First-principles data

Hf3Sc2YC5N (P1)
functional: DFT (LDA)
calculated Eg: 0.00 eV

Cu3AgCo3 (R3m)
functional: DFT (r2SCAN)
net magnetic moment μ: 0.79 μ_B/atom

YIr2Si2 (P4/nmm), neutral Y-on-Ir antisite (5-fold site), 30-atom cell, from the pure elements
functional: vdW-DF-cx
remark: doubtful: it includes the strain energy of another functional's geometry
E_form: 3.77 eV

NpOS (P4/nmm)
functional: TM
net magnetic moment μ: 1.00 μ_B/atom

Mo6Nb5Ta(0 0 1) surface (Immm), thickness t = 20.3 Å
functional: hybrid DFT (HSE06)
remark: doubtful: it includes the strain energy of another functional's geometry
E_surf: 2.89 J m⁻²

Y8GeAs4S3 (R-3m), neutral sulfur vacancy (V_S), 32-atom host supercell, chemical potentials taken from the elemental phases
functional: r2SCAN+SOC
remark: doubtful: it includes the strain energy of another functional's geometry
E_form: 5.17 eV

Cu2PtFe(1 1 0) surface (P4mm), thickness t = 9.5 Å
functional: DFT (PBEsol)
E_surf: 2.12 J m⁻²

Pt5Ti(1 0 0) surface (Cmmm), thickness t = 3.9 Å
functional: HISS
calculated Eg: 0.00 eV

GaCrAg2F8(0 1 0) surface (Cmmm), thickness t = 11.4 Å
functional: r2SCAN+rVV10
ionization potential: 6.82 eV

Hf3TiAl8 (R3m), Nb substituting for Hf (next to 12 Al, 1 Hf and 3 Ti), 1 in 12
functional: TM
mean density of states in a window of roughly ±0.4 eV centred on EF: 0.444 states/eV per atom

Al3PtCo2Zr3(10-10) surface (P-62m), thickness t = 12.0 Å
functional: DFT (r2SCAN)
mean density of states in a window of roughly ±0.2 eV centred on EF: 0.710 states/eV per atom

Ag3PSe4 (Pmn21)
functional: DFT (PBEsol)
cell parameter a: 7.837 Å
lattice parameter b: 7.267 Å
cell parameter along the c axis: 6.539 Å